[ωB97M-V//ωB97X-D3(BJ)] gas-phase reaction SnI4⁻ → SnI3⁻ + I (remark: not checked against measurements): dissociation energy (T = 0 K) = 1.02 eV
[RPBE + a wind-force scattering model] elemental ruthenium (Ru) in #194, vacancy-mediated jump of one Pd solute atom into an adjacent vacant Ru site, 2.64 Å jump with fractional vector 0.33, 0.67, 0.5 (remark: the same calculation in r2SCAN missed its lab check; the calculated sign isn't robust; its sign is often wrong in transition metals): wind effective charge–resistivity product K for current along the hop direction (negative if the atom is pushed with the electrons) = 11 micro-ohm cm
[rev-vdW-DF2] NH3 on the (111) surface of molybdenum (remark: this method missed its lab check): adsorbate binding energy (negative = attractive) = -1.09 eV
[transition-state theory on ωB97M-V//PBE0-D3(BJ) with Lindemann falloff] gas-phase reaction Si3H8 → SiH3SiSiH3 + H2 (remark: this method missed its lab check on main-group rates; the saddle lies below the separated products): log10 of the first-order rate constant in s⁻¹ at 300 °C under 100 Pa of N2 = -4.5
[optB88-vdW//r2SCAN+rVV10] amorphous WO3 with an OH density of 4.1 nm⁻², as a model of native W oxide, reaction HfCp2Cl2 → Hf(C5H5)2Cl* + Cl* (HfCp2Cl2 = dichlorobis(cyclopentadienyl)hafnium), 1.46 nm² cell (remark: r2SCAN+rVV10 missed its lab check on barriers; a lower path may exist; one patch of a glass that a learned potential made): activation barrier from the adsorbed state = 0.35 eV, apparent activation energy relative to the separated reactants = -0.81 eV
[r2SCAN on HSE06 geometries] c-elemental silicon, defect pair of Zn at a substitutional site and Ge at a substitutional site, charge 0, spin 1, about Cs symmetry, nucleus: Zn with 3 Si at 2.33 to 2.44 Å and 1 Ge at 2.50 Å, part of the defect, 2.5 Å from the atom with the most spin (remark: the ground state is unsure): quadrupole coupling constant of ⁶⁷Zn = -29.5 MHz, local spin population from Voronoi analysis = 0.207 electrons
[PBE0-D3(BJ)//ωB97X-D3(BJ)] the gas-phase dissociative electron attachment e⁻ + TaEtCl3 → TaEtCl2 + Cl⁻ (remark: not checked against measurements; a ground state's spin is unsure): thermochemical onset at 0 K = 1.14 eV
[DFT-HSE06] ZrO2 in P42/nmc, Cl on O's site (remark: the host's gap may be too narrow; this method missed its lab check): charge-state transition level (−/+) referenced to the VBM = 5.19 eV, charge-state transition level (−/+) under the CBM = 0.55 eV
[DFT-HSE06] wurtzite GaN alloyed with Li and Zr at 4.17% and 8.33% of the cation sites, respectively, stress-free, one quasi-random Ga42Zr4Li2N48 cell (remark: not checked against measurements): lattice constant a = 3.224 Å, cell length c = 5.199 Å
[HSE06 (partly with r2SCAN force constants) + T-matrix and Boltzmann transport] beta-Ga2O3 in C2/m, As on Ga's site, octahedral Ga site, charge +2, no free-carrier scattering, averaged over directions (remark: the same calculation in r2SCAN missed its lab check on dopants that give free carriers; the defect's scattering is probably a little low): κ_lat(300 K) at a defect concentration of 1×10¹⁷ cm⁻³ = 16.2 W/m·K, 300 K lattice thermal conductivity at a defect density of 1E18 cm-3 = 16.2 W/m·K, lattice thermal conductivity (LTC) with 1 × 10^19 defects/cm^3 at T = 300 K = 16.1 W/m·K, phononic thermal conductivity at 300 K with 1 × 10²⁰ defects per cubic centimeter = 15.0 W/m·K, phonon thermal conductivity at 300 K and a defect density of 1 × 10²¹ cm⁻³ = 10.6 W/m·K
[DFT-r2SCAN] one additional In atom in an sp²-bonded amorphous BN network, charge +1, mean over cells' lowest sites (remark: the glass is a bond-switching model): q_Bader(In) = 0.78 e, total spin magnetic moment = 0 Bohr magnetons
[harmonic transition-state theory on optB88-vdW//rev-vdW-DF2] reaction Ti(CH3CH(CH3)O)4* → Ti(CH3CH(CH3)O)3* + CH3CH(CH3)O* on Si-terminated C54-TiSi2(111) (remark: the same calculation in rev-vdW-DF2 missed its lab check on barriers): log10 k_fwd (s⁻¹) at 200 °C = -1.3, log10 k_fwd (s⁻¹) at 300 °C = 1.2, log10 k_fwd (s⁻¹) at 400 °C = 3.0, log10 of the reverse rate coefficient in s⁻¹ per surface site at 300 °C, for unit coverages of the reacting species = -1.1, log10 of the probability of reaction per surface impingement from the gas at 300 °C = -2.5
[rev-vdW-DF2 on r2SCAN+rVV10 geometries] amorphous SiO2 with one OH group to six Si (modelled as Si36O75H6), reaction Si-OH + H2 → Si-H + H2O of one molecule with one Si-OH bond, at one 1.6 Å bond picked for a low product, with the attacked Si bonded to 4 O, and the leaving O to 1 H and 1 Si at an angle of 118° to the bond (remark: the same calculation in r2SCAN+rVV10 missed its lab check on reaction energies; the glass is a bond-switching model): ΔE_rxn (vs. free molecule + empty glass, by-product removed to the gas phase, negative = favourable) = 0.87 eV
[DFT-r2SCAN] amorphous In-Ga oxide (In:Ga = 1:5), O atom (bonded to 1 In and 2 Ga at 1.79 to 2.16 Å), defect-free, quenched sample 1 (remark: such values missed their lab check; a learned potential made the glass): ¹⁷O quadrupole coupling constant (C_Q) = 5.18 MHz, η_Q = 0.28
[a mean-field microkinetic model on rev-vdW-DF2 (worse than guessing on published processes)] thermal ALD process for CoSi with Co(CO)3(NO) as the first precursor and Si3H8 as the second reactant on Co- and Si-co-terminated CoSi(100), doses: 10 Pa for 2 s then 100 Pa for 10 s, with 5 s purges (remark: this model missed its lab check; growth from the precursor alone may be false; the model has no sink for the precursor's carbon, so any that stays limits growth; saturation is unsure, as dense layers rebuild the surface; unlimited, CVD-like growth from an endless supply of gas, off the film's composition, with solid SiO2 favoured; the amount may depend on the film's assumed reach; the precursor alone deposits more if its residues can form a compound): net Co GPC at 400 °C = 7.9 atoms/nm², net Si GPC at 400 °C = 16 atoms/nm²
[DFT-r2SCAN] N on O's site in amorphous In-Ga-Zn oxide (In:Ga:Zn = 1:4:1), at an O site originally bonded to Ga at 1.81 Å, Ga at 1.87 Å, Zn at 1.94 Å (remark: a learned potential made the glass; not checked against measurements, and a related check on crystals missed; one site in one model): charge-state transition level (−/+) referenced to the VBM = 0.93 eV